r2SCAN meta-GGA run on Pt1 Si2 (Fm-3m), Pt-site Zn, site fraction 1/16 finished: lattice parameter along the a axis = 5.781 Å, average bond length at the dopant site (8 nearest neighbors) = 2.523 Å, volume change per atom = 0.732 %
SG4 run on Hg4 Mg1 S1 Te4 (100) (I-4m2), 6.8 Å thick film (remark: doubtful: it includes the strain energy of another functional's geometry) finished: surface energy γ = 0.19 J m-2
DFT-LDA run on Br1 H1 I1 Y1 (R3m), isolated sheet, number of layers: 2 (remark: doubtful) finished: ionization potential = 6.52 eV
optB88-vdW run on Hf4Te3Se (C2) (remark: doubtful: it includes the strain energy of another functional's geometry) finished: E_form = -0.67 eV atom⁻¹